Calculated properties

pristine Cu(111), reaction Ru(EtCp)2 → C14H17Ru* + H* (by C-H scission; Ru(EtCp)2 = bis(ethylcyclopentadienyl)ruthenium) at a full inhibitor layer of octylphosphonic acid (bound by OctPO3H2 → PC8H18O3* + ½ H2; 5.4 per nm²), A = 1.48 nm², P = 10 Pa | transition-state theory on rev-vdW-DF2//r2SCAN+rVV10 (remark: not checked against measurements; a surface atom is drawn up, over an unknown barrier; from a constrained structure, not a true saddle; the final products' energy is unknown; the inhibitors move aside, over an unknown barrier; with estimated vibrations) | log10 of the net turnover frequency in s⁻¹ at 150 °C, neglecting competing reactions: -76.5 | log10 of the net turnover frequency in s⁻¹ at 250 °C, neglecting competing reactions: -62.0 | log10 of the net turnover frequency in s⁻¹ at 350 °C, neglecting competing reactions: -52.1
a-HfO$_2$ (6.7 OH nm⁻²) bearing Ru(chd)(CO)$_2$* from Ru(chd)(CO)$_3$ → Ru(chd)(CO)$_2$* + CO, reaction Ru(chd)(CO)2* + H2 → Ru(chd)(CO)(H2)* + CO, A = 1.19 nm², P = 10 Pa | transition-state theory on r2SCAN+rVV10 (remark: not checked against measurements; one patch of a glass that a learned potential made; with estimated vibrations) | log10 of the net turnover frequency in s⁻¹ at 150 °C, neglecting competing reactions: -14.5 | log10 of the net turnover frequency in s⁻¹ at 250 °C, neglecting competing reactions: -11.1 | log10 of the net turnover frequency in s⁻¹ at 350 °C, neglecting competing reactions: -8.8 | log10 of the net turnover frequency in s⁻¹ at 450 °C, neglecting competing reactions: -7.1
SiOCH model surface of methylated a-SiO$_2$ (2.8 Si-CH$_3$/nm², 1.4 OH/nm²), reaction Ru(tmm)(CO)3 → Ru(tmm)(CO)2* + CO (Ru(tmm)(CO)3 = tricarbonyl(trimethylenemethane)ruthenium) at a full inhibitor layer of 1,3-diisopropylimidazol-2-ylidene (bound by IiPr + H* → C9H17N2*; 0.7 per nm²), slab cell with a surface area of 1.45 nm² | optB88-vdW//r2SCAN+rVV10 (remark: not checked against measurements; one patch of a glass that a learned potential made; the slab may have a lower form) | reaction energy with the products still adsorbed, referenced to the separated reactants: -0.01 eV | reaction energy from the separated reactants to the separated products: 0.20 eV
bare TiN(100), reaction [C5H8N]* + Ru(EtCp)2 → EtCp* + [C5H8N]Ru(EtCp)* (Ru(EtCp)2 = bis(ethylcyclopentadienyl)ruthenium) at a full inhibitor layer of pentanenitrile (bound by BuCN → C5H8N* + ½ H2; 2.8 per nm²), less one molecule per cell,, 1.78 nm² cell, gas at 10 Pa | transition-state theory on rev-vdW-DF2//r2SCAN+rVV10 (remark: not checked against measurements; from a constrained structure, not a true saddle; its electronic state is in doubt; the constraint may raise the top; with estimated vibrations) | log10 k$_{fwd}$ (k$_{fwd}$ in s⁻¹, adsorbed reactant) at 250 °C: -14.7
pristine Ru(0001), reaction [C2H5O]* + Ru(EtCp)(dmpd) → dmpd* + [C2H5O]Ru(EtCp) (Ru(EtCp)(dmpd) = (2,4-dimethylpentadienyl)(ethylcyclopentadienyl)ruthenium) at a full inhibitor layer of ethanol (bound by EtOH → C2H5O* + ½ H2; 5.7 per nm²), less one molecule per cell,, A = 1.57 nm², P = 10 Pa | transition-state theory on optB88-vdW//r2SCAN+rVV10 (remark: not checked against measurements; from a constrained structure, not a true saddle; the separated products may be too high; with estimated vibrations) | log10 of the net turnover frequency in s⁻¹ at 150 °C, neglecting competing reactions: -31.3 | log10 of the net turnover frequency in s⁻¹ at 250 °C, neglecting competing reactions: -25.6 | log10 of the net turnover frequency in s⁻¹ at 350 °C, neglecting competing reactions: -21.6
pristine W(110), reaction WOCl4 → WOCl4* (between the inhibitors) at a full inhibitor layer of butanethiol (bound by BuSH → C4H9S* + ½ H2; 6.1 per nm²), less one molecule per cell,, A = 1.48 nm², P = 10 Pa | transition-state theory on optB88-vdW//r2SCAN+rVV10 (remark: not checked against measurements; a lower path may exist; from a constrained structure, not a true saddle; its electronic state is in doubt; the inhibitors move aside, over an unknown barrier; the reference layer relaxed to a lower form; the top may be a constrained point on the way into the layer; with estimated vibrations) | log10 of the back-reaction rate constant in s⁻¹ at 400 °C: 5.5 | log10 of the reaction probability per surface collision at 400 °C: -0.5